With Boltzmann equation in PET-MAD, on a structure that the potential relaxed and DFT didn't, we obtain for sodium cuprate(III) in C2/m, monoclinic (temperature: 300) a mean lattice thermal conductivity κ<sub>L</sub> at 300 K (BTE, machine learning potential) of 16.78 W/(m·K), a maximum directional lattice thermal conductivity κ<sub>lat</sub> at T = 300 K (BTE with MLIP force constants) of 34.90 W/(m·K), a lattice thermal conductivity along the least conductive direction at 300 K (BTE, machine-learned potential) of 5.75 W/(m·K), a max-to-min anisotropy ratio of the phonon thermal conductivity at 300 K from BTE calculations with a machine-learned force field of 6.07, an average isotopically pure lattice thermal conductivity at 300 K (BTE, machine-learning potential) of 16.91 W/(m·K) and a mean ratio of phonon linewidth to phonon frequency at 300 K from the Boltzmann equation with MLIP force constants of 2.1 %. Measurements on SnBr2 (Pnma) find a density of 4.923 g/cm³ and a cohesive energy of 2.71 eV per atom (heats of formation). With r²SCAN+rVV10, we obtain for tin(II) bromide in Pnma, orthorhombic a crystallographic density D<sub>x</sub> of 4.95 g/cc, a decomposition energy (negative if stable) of -212 meV atom⁻¹ and a cohesive energy E<sub>c</sub> of 2.98 eV/atom. With PBEsol, we obtain for CsPd5TlTe2 in P4/mmm a ρ(300 K) of 36.6 micro-ohm cm. Calculations on K<sub>2</sub>Pd<sub>3</sub>Te<sub>4</sub> in R-3m, rhombohedral with r²SCAN+rVV10 yield a lowest optical phonon frequency of 56 cm^-1 and a highest zone-centre phonon wavenumber with the longitudinal-optical (LO) correction of 217 cm^-1. Calculations on TaNb in Cmmm, orthorhombic with PBEsol yield an intrinsic coherence length ξ<sub>0</sub> of 34 nm, a product λ⟨ω²⟩ of EPC constant and mean square phonon frequency of 270 meV², a superconducting gap anisotropy on the Fermi surface of 23 %, a λ<sub>L</sub> (clean limit) of 32 nm and a logarithmic average phonon frequency ω<sub>log</sub> of 13.4 meV. With HSE06, we obtain for Sr<sub>2</sub>NbO<sub>3</sub>N in Immm, orthorhombic a net magnetization of 0.00 μ_B/atom. With r²SCAN with independent particles and HSE06's gap, where absorption reaches 1 per μm, we obtain for B<sub>2</sub>AsP in R3m, rhombohedral (remark: by direct transitions alone, 2.17 eV above the indirect gap) an optical absorption edge taken at α = 1 μm⁻¹ of 3.93 eV. Calculations on Cu<sub>4</sub>SiS<sub>4</sub> in P2<sub>1</sub>/c, monoclinic with r2SCAN yield a calculated minimum direct band gap of 1.53 eV.